Computed values

the reaction CHCO* → CHC* + O* on Rh(100) by RPBE//rev-vdW-DF2 → forward activation barrier from the adsorbed reactant 1.97 eV
gaseous MnCp(CO)2(N2), name: dicarbonyl(cyclopentadienyl)(dinitrogen)manganese by ωB97M-V//ωB97X-D3(BJ) (remark: not checked against measurements) → vertical ionization energy 7.30 eV, anion VDE (anion is a weakly bound complex of fragments) 1.60 eV
aqueous-phase oxidation of Si(OH)3-Ge(SiH3)3 (a cluster representing SiGe) at the Si-Ge bond by the HO2⁻ ion, 3 further explicit waters, etchant at 1 mol/L, multistep oxidation by ωB97M-V/SMD//B3LYP-D4 (remark: this method missed its lab check; another path, with a much lower barrier, may be taken instead; ωB97M-V's barriers for Ge and SiGe are far above those from measured etch rates) → overall free-energy barrier ΔG‡ (25 °C, largest climb from the reactants or any earlier minimum) 47.0 kJ/mol, log10 of the pseudo-first-order Eyring rate constant per bond in s⁻¹ at 25 °C and 1 mol/L etchant 4.6
monoclinic zirconium oxide, Ru substitutional on Zr, charge +1, spin 3/2, about C1 symmetry by DD-PBE0 on HSE06 geometries → spin population summed over all O atoms 0.84 electrons, spin population summed over all Ru atoms 2.12 electrons, spin population summed over all Zr atoms 0.04 electrons
a-LaAlO3, one Ne atom, at one cell's bottleneck, in a ring of 1 Al, 3 La and 4 O atoms, centred 1.68 Å from the nearest atom of the undisturbed glass, closest contact Ne to O 2.40 Å by r²SCAN+rVV10 (remark: a learned potential made the glass; bonds of the glass change) → jump length across the barrier 4.4 Å, greatest start-to-end displacement of an atom of the glass matrix in the activated hop 0.2 Å, migration energy Em for that individual jump from its shallower side, computed with coarser settings 0.91 eV, ETS − E(deeper site) for that single hop at coarser settings 1.17 eV
cubic yttrium(III) oxide (space group Ia-3), vanadium substitutional on Y, on the Y site with 6 O neighbours at a mean 2.28 Å, net spin 1 μB at charge +1 and 2 μB at charge 0 by HISS (remark: a real capture probably passes through an excited state; the carrier changes its orbital on the way; the host also self-traps holes; such barriers missed their lab check, and real ones can be far lower) → nonradiative hole capture barrier in the Marcus approximation, charge state 0 before capture 0.38 eV
amorphous In2O3, O atom (bonded to 4 In; 3.77 Å from the defect) at interstitial H (charge +1; as a hydroxyl; nearest metals In at 2.4 Å, In at 2.6 Å, In at 2.7 Å, In at 2.9 Å and In at 3.0 Å) by r2SCAN (remark: not checked against measurements; a learned potential made the glass; without the cell's charged background, about 0.2 eV higher per unit of positive charge; with the core hole its sign may differ) → O 1s binding energy shift in the initial-state approximation, relative to the O mean in the pristine film 0.14 eV, initial-state O 1s core-level shift (CLS) from the same atom's binding energy in the pristine structure 0.03 eV
OH-terminated amorphous SiO2 (4.1 OH nm⁻²), band of the rock of CH3 bonded to Si (the higher in wavenumber of 2 such; 2 modes per cell) at the reacting site after the step O-H* + SiMe3(OEt) → O-SiMe2(OEt)* + CH4, 1.5 nm² cell by PBEsol (remark: not checked against measurements; one small patch, and a learned potential made the glass; the product may have lower forms) → absolute IR intensity A per cell (E-field perpendicular to the surface) 52 km/mol
slab model of the tetragonal ZrO2 (101) surface (P42/nmc, free-standing, 6 cation layers), indexed on a 3.6 × 3.6 × 5.2 Å cell, with 2 H2O taken up on each face, doped with 2 Y for Zr and 1 O vacancy per 45 Å² cell, dopants in the outermost cation layer by r²SCAN on r²SCAN+rVV10 geometries (remark: the same calculation in r2SCAN+rVV10 missed its lab check) → ΔE_seg of Y from the middle of the slab (favorable if < 0) -0.615 eV per Y
HfO2 (space group Pca21), Al on Hf's site next to a vacancy of O, charge 0, spin 1/2, on the O site with 4 Hf at a mean 2.18 Å, about C1 symmetry, nucleus: Hf with 7 O at 2.06 to 2.25 Å, 3.75 Å from the atom with the most spin by HSE06 (remark: hardly checked against measurements for such a metal; the electron may be partly the host's own; the orbital term is left out, and may be large; the isotropic part lacks core polarization) → A_iso(¹⁷⁷Hf) 14.4 MHz, ¹⁷⁷Hf anisotropic hyperfine parameter b (A∥ = a + 2b) 0.57 MHz
titanium mononitride (space group Fm-3m), open-type step running in the [11-2] direction on the (111) facet with titanium termination, unreconstructed, one layer high, from the vicinal (153) surface with terraces 4.5 Å wide, second lowest-energy edge termination in PBEsol at midway chemical potentials, whose least coordinated atom is Ti with 2 neighbours, stoichiometric, for the N atom with 5 neighbours within 2.53 Å by PBEsol → atomic shift from the bulk-truncated position perpendicular to the vicinal plane (positive toward the vacuum) 0.08 Å, mean bond strain with respect to the bulk crystal -2.0 %
reaction MoH2Cp2* → MoH2(Cp)* + (Cp)* on Mo(110) by optB88-vdW//rev-vdW-DF2 (remark: this method puts whole depositions too far uphill; an adsorbate's ring lies on the surface, and has nearly left its metal) → ΔE of reaction with adsorbates at infinite separation -0.39 eV
the gas-phase silylation ScCp2Cl + SiH4 → Sc(SiH3)CpCl + CpH by transition-state theory with Eckart tunneling on PBE0-D3(BJ)//ωB97X-D3(BJ) (remark: not checked against measurements) → log10 k at 100 °C (high-pressure limit, k in cm³ molecule⁻¹ s⁻¹) -36.0, log10 k at 200 °C (high-pressure limit, k in cm³ molecule⁻¹ s⁻¹) -29.8, log10 k at 300 °C (high-pressure limit, k in cm³ molecule⁻¹ s⁻¹) -25.9, log10 k at 400 °C (high-pressure limit, k in cm³ molecule⁻¹ s⁻¹) -23.5
gallium(III) arsenide, pair made of a missing As atom and antisite Ga on the As sublattice, charge 0, spin 1/2, about C1 symmetry, nucleus: As with 4 Ga at 2.45 to 2.50 Å, 4.12 Å from the atom with the most spin by r²SCAN on HSE06 geometries → eQV_zz/h at the ⁷⁵As nucleus 19.7 MHz, atomic spin population (Voronoi partitioning) 0.063 electrons
vanadium mononitride (space group P-6m2), Sn substitutional on vanadium by r2SCAN → Bader charge on Sn 1.74 e, Sn site moment, m(Sn) 0 μB, relaxation volume 8.2 Å^3, shortest Sn-N interatomic distance 2.17 Å, shortest Sn-V interatomic distance 2.69 Å
nickel at the Σ5 [001](310) symmetrical tilt grain boundary in fcc aluminum, interstitial, 0.99 solute atoms per nm² by r2SCAN → nearest-neighbor Ni-Al distance (shortest) 2.38 Å, dilation normal to the GB plane relative to the clean GB 0.05 Å
bare tetragonal SrTiO3(001), SrO-ended, ordered monolayer of the amine C10H6F17N (R-NH2 → RNH2*, R = 1H,1H,2H,2H-perfluorodecyl), 3.3 molecules per nm², 1 per cell by BEEF-vdW on rev-vdW-DF2 geometries (remark: this kind of calculation missed its lab check; such changes were mostly too negative) → coating-induced vacuum level shift without band bending -0.36 eV
uncovered (111) face of iridium, surface Ir atom (bonded to 9 Ir, and to N of the adsorbate; 0.1 Å above the adsorbate-free surface's top heavy atom) beside reacted SiH2(NHtBu)2 (split into C8H20N2Si (on Ir) and 2 × H (on Ir)), coverage 0.63 per nm² by r²SCAN on r²SCAN+rVV10 geometries (remark: other products may be lower) → atoms-in-molecules (AIM) charge on Ir in the ground state 0.11 e, Bader charge on Ir in the core-hole state, including the charge of the hole -0.05 e
Mg-substituted 3C-SiC (F-43m) at a doping level of 1.5×10²¹ atoms/cm³ (3.12% of C lattice positions), periodic array of neutral dopants, at the undoped r2SCAN lattice, site symmetry 3m, no spin-orbit coupling by HSE06 on r²SCAN geometries (remark: not checked against measurements; another form is close in energy, and other methods may prefer it) → doping-induced shift of the lowest VBM-derived level -0.182 eV, Bloch spectral weight of the lowest level of the split VBM 79 %, energy shift upon doping of the second-lowest component of the split valence band maximum 1.629 eV, spectral weight of the second-lowest sublevel of the split valence band edge 10 %
amorphous InGaZnO4 of low density (5.53 g/cm³), O atom (bonded to 1 In, 1 Ga and 1 Zn; 2.59 Å from the defect) at an O vacancy holding one H (charge -1; as H on metal; the missing O was bonded to 1 Ga and 2 Zn; nearest metals Zn at 1.2 Å, Zn at 1.8 Å, Ga at 1.9 Å, Zn at 3.3 Å and Ga at 3.8 Å) by LAK on r²SCAN geometries (remark: such values missed their lab check; a learned potential made the glass; it may ionize in a larger cell; metals trap two of the electrons, and in HSE06 such forms are almost never as stable as charge +1) → ¹⁷O NMR quadrupolar coupling parameter C_Q 4.42 MHz
clean GaN(10-10), ordered monolayer of the phosphonic acid C12H24F3O3P (R-PO(OH)2 → RPO3H* + H*, R = 12,12,12-trifluorododecyl, H* on a surface anion), 3.04 molecules per nm², 1 per cell by r²SCAN+rVV10 on rev-vdW-DF2 geometries (remark: this kind of calculation missed its lab check; such changes were mostly too negative; protons moved, so the layer isn't quite the equation's product) → coating-induced vacuum level shift without band bending 1.24 eV
thermal ALD of NiAl on Al-terminated NiAl(100) from Ni(EtCp)2, then Al(CH3)2Cl, then H2, doses: 10 Pa for 2 s then 100 Pa for 10 s then 100 Pa for 10 s, with 5 s purges by a mean-field microkinetic model on r²SCAN+rVV10//rev-vdW-DF2 (worse than guessing on published processes) (remark: this model missed its lab check; the model has no sink for the precursor's carbon, so any that stays limits growth; no growth of NiAl, with solid C favoured; that may be false, as this functional puts deposition too far uphill) → net growth per cycle of aluminum at a deposition temperature of 200 °C 0.031 atoms/nm², net growth per cycle of nickel at a deposition temperature of 200 °C 0.025 atoms/nm²
cubic scandium(III) oxide, Pt interstitial defect by DD-RSH-CAM → nearest-neighbour Pt–O distance, charge state +4 2.00 Å, nearest-neighbour Pt–O distance, charge state +2 2.00 Å, nearest-neighbour Pt–O distance, charge state 0 1.98 Å
4H-SiC (space group P63mc), C on Si's site next to C on Si's site, in its lowest form at each charge by HSE06 (remark: not checked against measurements) → lowest eigenvalue of the elastic dipole tensor in charge state +1, with the Fermi level at the VBM (positive for lattice expansion) -31.3 eV, intermediate principal value of the elastic dipole tensor (positive = expansive) for charge state +1, Fermi level at the VBM -26.1 eV, maximum eigenvalue of the elastic dipole tensor Pij for q = +1 and EF = E_VBM (positive = expansive) -10.8 eV
β-gallia (space group C2/m), pair made of a N substitutional on O and a Li substitutional on Ga, charge +2, at a 3-fold site of O and a 4-fold site of Ga, C1 symmetry, local vibrational mode: the 2nd highest of 3, an asymmetric O-N-O stretch by HSE06 at r²SCAN's lattice (remark: its lab check passed, but had no case like this) → harmonic frequency calculated in the 80-atom host supercell with one k-point 1064 cm^-1
Mo-for-Ni substitution at the Σ11 (113)[1-10] symmetric tilt grain boundary in cubic fluorite-type NiSi2, substituting for Ni 1.4 Å from the boundary plane, one solute atom per 0.72 nm² by r2SCAN (remark: not checked against measurements) → segregation energy E_seg (zero: solute substituting in bulk NiSi2, negative: bound) -0.26 eV
amorphous In-Ga-Zn-O (In:Ga:Zn = 3:2:1), O atom (bonded to 1 In and 2 Ga; 3.37 Å from the defect) at an O vacancy (charge 0; the missing O was bonded to 2 In, 1 Ga and 1 Zn; nearest metals Zn at 1.5 Å, Ga at 1.7 Å, In at 2.2 Å, In at 2.7 Å and In at 3.2 Å) by r2SCAN (remark: such values missed their lab check; a learned potential made the glass) → ¹⁷O NMR quadrupolar coupling parameter C_Q 5.93 MHz, ηQ 0.63
the gas-phase dissociation SbCl2(NiPr2)⁺ → SbCl(NiPr2) + Cl⁺ by ωB97M-V//ωB97X-D3(BJ) (remark: not checked against measurements; the ion is at best metastable) → dissociation energy D_0 8.73 eV
Nb adatom on free-standing monolayer 2H-WS2 by r²SCAN+rVV10 with spin–orbit coupling (remark: the same atoms are lower as another defect; such values missed their lab check) → trap level Et − Ev (+/0) 0.67 eV, trap depth Ec − Et (+/0) 1.04 eV, (+1/0) charge transition level relative to the vacuum level -5.05 eV, trap level Et − Ev (0/−) 2.09 eV, trap depth Ec − Et (0/−) -0.38 eV, (0/-1) charge transition level relative to the vacuum level -3.63 eV
five-coordinate site of α-AlF3(01-12), ligand transfer F* + AlCl(CH3)2 → Cl* + AlF(CH3)2, which hands Cl to a top Al atom (originally bonded to 5 F; already with 2 Cl in place of as many F), 1.92 nm² cell by RPBE//r²SCAN+rVV10 (remark: not checked against measurements; other bonds change too; the ligand ends on another atom) → ΔEr from isolated reactants to desorbed products 0.82 eV, E_des(product) -0.23 eV
pentatitanium trisilicide (space group P6_3/mcm), Mg impurity, rich limits set by the pure elements or spontaneous vacancies, ignoring other compounds by r2SCAN (remark: this method missed its lab check; this route is in doubt) → equilibrium activation energy Q for diffusion via Ti vacancies in the Ti-rich limit, measured from its lowest-energy site 5.60 eV, Q (V_Ti mechanism, equilibrium, Si-rich, from the most stable site) 4.30 eV
SiHI2 adsorbed on Si-terminated IrSi(011) (axes b < a < c) carrying 8.9 preadsorbed Cl per nm², 1.57 nm² cell by rev-vdW-DF2 (remark: this method missed its lab check on clean surfaces) → E_form (ref. HI(g), SiH4(g), H2(g)) -2.39 eV